| formula | system | functional | remark | (0/-1) charge transition level above the VBM of amorphous SiO2 [eV] | thermodynamic transition level (0/-1), energy below the conduction band minimum of amorphous SiO2 [eV] |
|---|---|---|---|---|---|
| near-interface H interstitial in nitrided SiO2/4H-SiC on the polar faces | 2.1 Å into the 4H-SiC from interface 2, the C face, (000-1), of 4H-SiC against nitrided SiO2, bonded to 1 C at charge +1, bonded to 1 C at charge -1 | HSE06 | one site in one model; this method missed its lab check | 3.85 | 3.62 |